Calculated properties

When Ag incorporated on the Si sublattice (AgSi) in zinc-blende Si0.5Ge0.5 (an ordered alloy, charge 0, spin 1/2, about Cs symmetry, nucleus: Ge with 3 Si at 2.38 to 2.40 Å and 1 Ag at 2.54 Å, with the most spin, mean of 2 alike) is calculated with r2SCAN on HSE06 geometries (remark: not the lowest state that a search found; not HSE06's ground state; may be spin-contaminated; sensitive to the k-mesh), the atomic spin population (Voronoi partitioning) is 0.216 electrons. When an N atom (in C11H24HfN3; bonded to 2 C and Hf; N-C 1.45 Å, N-Hf 2.12 Å) of reacted HfCp(NMe2)3 (turned into C11H24HfN3 (with H from the slab, on O)) on β-Si3N4(0001) (6.0 OH/nm², 6.0 NH/nm²) (coverage 0.67 per nm²) is calculated with PBEsol ΔSCF on r2SCAN+rVV10 geometries (remark: its lab check passed, but had no case like this; the surface is metastable, as it has a lower form; other products may be lower), the BE(N 1s) relative to E_vac of the surface prior to adsorption (single-line experimental calibration) is 402.69 eV and the XPS chemical shift of N 1s from the substrate component is -0.23 eV. When an O atom (neighbours Ga at 1.80 Å (which has 4 O), Ga at 1.85 Å (4 O), In at 2.24 Å (6 O); 1.92 Å from the defect) at an O vacancy (charge +2; the missing O was bonded to 3 Ga; nearest metals Ga at 2.2 Å, Ga at 2.5 Å, Ga at 2.6 Å, Ga at 2.8 Å and Ga at 3.1 Å) in amorphous In-Ga oxide (In:Ga = 2:1) is calculated with DFT-r2SCAN (remark: such values missed their lab check; a learned potential made the glass; the structure isn't a minimum in HSE06), the C_Q(¹⁷O) is -6.20 MHz and the asymmetry ηQ of the quadrupole coupling tensor is 0.86. We ran r2SCAN-D4//ωB97X-D3(BJ) on the gas-phase ligand-exchange reaction TiI4 + In(CH3)3 → Ti(CH3)I3 + In(CH3)2I (remark: not checked against measurements) and found that its ΔrH(298 K) is -26.3 kJ/mol. We ran PBE0-D3(BJ)//ωB97X-D3(BJ) on the gas-phase dissociative electron attachment e⁻ + Co(CO)2(NO)(SMe2) → Co(CO)(NO)(SMe2)⁻ + CO (remark: not checked against measurements) and found that its thermochemical threshold Eth(0 K) is 0.72 eV. We ran DFT-r2SCAN on P on Si's site next to interstitial H in 3C-SiC (F-43m) (3C polytype, charge 0, C3v symmetry, atom: the defect's P, with 1 H and 4 C as neighbours) (remark: the defect has a further local mode, which wasn't calculated) and found that its largest eigenvalue of the on-site force-constant matrix (all other atoms held fixed) is 31.4 eV/Å², its on-site force constant along the intermediate principal axis (all other atoms fixed) is 31.2 eV/Å² and its on-site force constant along the softest direction (all other atoms fixed) is 17.4 eV/Å². When a suspended 0.87 nm diameter [0001]-oriented nanowire of NbSi2 (niobium disilicide) (P6222) (27 atoms per repeat, as Nb9Si18) is calculated with PBEsol + non-self-consistent spin-orbit coupling on rescaled r2SCAN geometries (remark: partly reconstructed from the ideal cut; functionals differ widely on its moments), the electronic density of states at the Fermi energy, N(EF) is 0.551 states/(eV atom). We ran rev-vdW-DF2 on the adsorbed Ta(CH3)(NH) species on the N-terminated (10-11) facet of ε-phase TaN (remark: this method missed its lab check) and found that its formation energy w.r.t. Ta(s) + CH4(g) + NH3(g) + H2(g) is -1.07 eV. We ran HSE06 on r2SCAN geometries on an O atom (bonded to 1 In and 3 Zn; 3.62 Å from the defect) at an O vacancy (charge +2; the missing O was bonded to 1 In and 3 Zn; nearest metals Zn at 2.2 Å, In at 2.3 Å, Zn at 2.3 Å, Zn at 2.5 Å and Zn at 3.3 Å) in amorphous In-Zn mixed oxide with a molar In-to-Zn ratio of 1:5 (remark: such values missed their lab check; a learned potential made the glass) and found that its C_Q(¹⁷O) is 3.64 MHz. When the reaction Si-O + H2 → Si-H + H-O of one molecule with one Si-O bond in borosilicate glass with an atomic ratio B:Si = 4:15 (modeled as Si30B8O72) (at one 1.63 Å bond picked for a low transition state and for a low product, with the attacked Si bonded to 4 O, and the leaving O to 1 B and 1 Si at an angle of 137° to the bond, with the molecule beside it, before it reacts) is calculated with r2SCAN+rVV10 (remark: the glass is a bond-switching model), the q_Bader(attacked Si) is 3.27 e, the partial charge (Bader) on the leaving O is -1.62 e, the q_Bader(attacking H of the molecule) is 0.00 e and the net Bader charge on the transferring H is 0.01 e. We ran binary-encounter-Bethe (BEB) theory on G0W0 levels//ωB97X-D3(BJ) on gaseous TaCl4(NSi2H6) (name: tetrachloro(disilylamido)tantalum) (remark: not checked against measurements) and found that its total ionisation cross section σ_ion for 12 eV electrons is 0.419 Å², its total ionisation cross section σ_ion for 15 eV electrons is 3.95 Å², its total ionisation cross section σ_ion for 20 eV electrons is 11.3 Å², its total ionisation cross section σ_ion for 30 eV electrons is 20.7 Å², its total ionisation cross section σ_ion for 50 eV electrons is 27.5 Å² and its total ionisation cross section σ_ion for 70 eV electrons is 28.5 Å². We ran DFT-PBEsol on P_Mo at the coincidence interface of tetragonal MoSi2(110) with α-quartz SiO2(0001) terminated by O (one solute atom per 1.59 nm², matched at 9:7 surface cells, rotated by 19°, SiO2 strained by 4.4% and 4%) (remark: the same calculation in r2SCAN missed its lab check; an idealized interface, with no sites tried inside the SiO2; the partner has distorted; the conductor would break within itself first; the fracture surfaces are metastable; the bare oxygen-rich face may have a lower form) and found that its ΔW_sep per solute atom (Rice-Wang), solute on the MoSi2 fracture surface, negative for embrittlement is -0.82 eV. We ran HSEsol on B on Be's site next to Li on Be's site in wurtzite BeO (P63mc) (in its lowest form at each charge) (remark: not checked against measurements) and found that its (+1/0) defect level above the top of the valence band is 0.26 eV, its pressure coefficient of ε(+1/0) − EV is -6 meV/GPa and its shift per unit pressure of the (+1/0) trap depth measured from the conduction band edge, EC − ET is 56 meV/GPa. When a Ga atom (neighbours O at 1.89, 1.91, 1.93 and 2.05 Å; nearest metal Ga at 2.86 Å; 1.9 Å from the defect) with the most spin in its sphere at an O vacancy with one H 2.0 Å away (charge 0; as H on metal; the missing O was bonded to 3 In and 1 Zn; the metals nearest to the vacant site are In at 1.9 Å, Ga at 1.9 Å, In at 2.5 Å, In at 3.0 Å and Zn at 3.0 Å) in amorphous In-Ga-Zn oxide (In:Ga:Zn = 4:1:1) is calculated with HSE06 on r2SCAN geometries (remark: a learned potential made the glass; the structure isn't a minimum in HSE06; it may ionize in a larger cell; this form is never the stable one in HSE06), the atomic s spin population ρs in the PAW sphere is 0.060 electrons, the p component of the local spin magnetization in the PAW sphere is 0.079 electrons and the nd↑ − nd↓ in the atom's PAW sphere is 0.011 electrons. When the etch step *Ga + *OH + HBr(g) → *Ga-Br + H2O(g) (HBr turning OH into H2O; once the site has reacted with 1 HBr) on pristine (010) facet of β-phase Ga2O3 (1.37 nm² cell) is calculated with HSE06-D3(BJ)//r2SCAN+rVV10 (remark: not checked against measurements; includes a rearrangement after desorption; the surface is metastable, as it has a lower form), the E_des of the gaseous product is 1.24 eV. When a suspended (111)-oriented film, 0.68 nm in thickness, of Pt (platinum) (Fm-3m) (3 atomic layers, with 7.5 H atoms/nm² adsorbed in an ordered layer on the top face) is calculated with r2SCAN on rescaled PBEsol geometries, the DOS(EF) normalised by the number of atoms in the conductor is 1.48 states/(eV atom).